We ran rev-vdW-DF2 on a Hf-for-La substitution ($\mathrm{Hf_{La}}$) in tetragonal La$_2$Pt$_3$Ga$_4$Al [P$\bar{4}$m2, no. 115] (1 out of 8) and found that its near-Fermi-level density of states (DOS, window half-width ≈ 0.4 eV) is 0.534 states/eV per atom.
When a Co-for-Ni substitution ($\mathrm{Co_{Ni}}$) (site 2 of 2) in hexagonal Ni$_6$ZnSn [P$\bar{6}$m2, no. 187] (1 out of 18) is calculated with DFT (PBEsol), the near-Fermi-level density of states (DOS, window half-width ≈ 0.4 eV) is 1.094 states/eV per atom, the spin polarisation in the vicinity of the Fermi level is -25.55 % and the largest single-site spin moment (m$_{max}$) is 1.364 μ_B.
When a neutral Ru-on-Sc antisite ($\mathrm{Ru_{Sc}}$) in cubic ScZrRu$_2$ [Fm$\bar{3}$m, no. 225] (cell size N$_{atoms}$ = 32) is calculated with r2SCAN meta-GGA (remark: doubtful: the average over energy may be far from the value at the Fermi level itself, and can even change the other way), the near-Fermi-level density of states (DOS, window half-width ≈ 0.4 eV) is 0.461 states/eV per atom.
When A15 V$_3$Pd is calculated with DFT (PBEsol), the near-Fermi-level density of states (DOS, window half-width ≈ 0.4 eV) is 1.337 states/eV per atom, the G$_{VRH}$ is 85.08 GPa, the modulus of elasticity (Hill average) is 225.6 GPa, the elastic tensor component C$_{11}$ is 378.3 GPa, the elastic tensor component C$_{12}$ is 134.3 GPa and the elastic tensor component C$_{44}$ is 66.61 GPa.
When a neutral vacant Ge site ($\mathrm{Va_{Ge}}$) in tetragonal CaGeN [P4/nmm, no. 129] (cell size N$_{atoms}$ = 24) is calculated with vdW-DF3-opt1, the near-Fermi-level density of states (DOS, window half-width ≈ 0.4 eV) is 0.204 states/eV per atom.
When Ag substituting for Mg in MgSc2Au [P4/mmm] (25% Ag) is calculated with r2SCAN meta-GGA, the near-Fermi-level density of states (DOS, window half-width ≈ 0.4 eV) is 0.631 states/eV per atom.
When Cd substituting for In in Hf2Pd3In [P-3m1] (1 in 6) is calculated with rev-vdW-DF2, the near-Fermi-level density of states (DOS, window half-width ≈ 0.4 eV) is 0.620 states/eV per atom.
When trigonal ZrNbCAs [P$\bar{3}$m1, no. 164] is calculated with optB88-vdW, the near-Fermi-level density of states (DOS, window half-width ≈ 0.4 eV) is 0.238 states/eV per atom.